First-principles data

With LDA, we obtain for a neutral tin interstitial (Sn_i) in SnScO2 (space group R-3m) (28-atom cell) an electronic density of states near the Fermi level (within about 0.4 eV) of 0.122 states/eV per atom.

With r2SCAN+rVV10, we obtain for oxygen-site germanium (Ge_O) in BaWO4 (barium tungstate) (space group C2/c) (1 in 16) an energy of substitution of 7.6 eV.

With LAK, we obtain for vanadium-site tin (Sn_V) in 1T-vanadium diselenide (space group P-3m1) (1 in 9) (remark: not the ground state; doubtful: it includes the strain energy of another functional's geometry) an energy of substitution of 3.8 eV.

With r2SCAN+D3(BJ)-ATM, we obtain for the (11-20) surface of InAl3As2Sb2 (space group R3m) (6.4 Å film) a CBM depth below vacuum of 4.8 eV.

With PBEsol, we obtain for CdZnSr4O6 (space group C2/m) an electron effective mass of 0.39 m_0.

With LDA, we obtain for a neutral missing selenium atom (v_Se) (next to 3 Pt) in PtTaS2Se2 (space group P3m1) (24-atom cell, from the pure elements) (remark: doubtful: it includes the strain energy of another functional's geometry) an E_form of 1.8 eV.

With r²SCAN, we obtain for silicon-site vanadium (site 4 of 4) in SiO2 (silicon dioxide) (space group C2) (25% V) a M_tot per cell of 1 μ_B and a highest spin moment of any atom of 0.792 μ_B.

Calculations on a (10-10)-oriented film of Ga2MnMg6 (about 14 Å thick (on the ordered crystal's own axes)) with PBEsol+DMFT (remark: not the ground state) yield a calculated band gap E_g of 0.0 eV.

With r²SCAN, we obtain for Ir4Mo11Ta (space group P1) (middle pair) a shortest Ta–Ta distance of 3.067 angstrom.

Calculations on a (0001)-oriented ZrAg2Cl6 surface (space group R-3) (5.8 Å film) with r²SCAN yield a valence band maximum below the vacuum level of 7.1 eV.

Calculations on NbMoSe4 (space group Pmma) with rVV10 yield a B_0 of 47 GPa.

Calculations on SnTi8GeN4O2 (space group Imm2) with HSE06 yield a calculated band gap E_g of 0.0 eV.

Calculations on a (110)-oriented Mn3Ta2Hf surface (space group P4/mmm) (4.3 Å film) with r2SCAN+rVV10 yield an electronic density of states near the Fermi level (within about 0.2 eV) of 0.847 states/eV per atom, a spin polarisation near the Fermi level of -18.37 % and a highest spin moment of any atom of 2.901 μ_B.

Calculations on Ni4TiZrHfP4 (space group Pm) with SevenNet-0 (machine-learned potential) yield a formation energy of -1.0 eV/atom.

Calculations on a (11-20)-oriented InCaCsBr6 surface (space group P312) (7.2 Å film) with PBEsol yield a surface energy γ of 0.1 J/m^2.

Calculations on a neutral missing platinum atom (v_Pt) in Pt2Ta (space group Immm) (27-atom cell, Ta-rich) with PBEsol yield an E_form of 1.6 eV.